DFT results

[HISS] O vacancy in the vicinity of the a-In3GaZn2O8/a-Al2O3 interface, 0.4 Å deep in a-In3GaZn2O8, measured from interface 1 (remark: one site in one model; shallow levels aren't counted; a lower structure may be missing): only stable charge state within the gap of amorphous In3GaZn2O8 = 2 e
[HISS] V_O–2F complex near the interface of a-HfO2 on a-In3GaZn2O8, 0.5 Å deep in a-In3GaZn2O8, measured from interface 1 (remark: one site in one model; shallow levels aren't counted): only stable charge state within the gap of amorphous In3GaZn2O8 = 0.00 e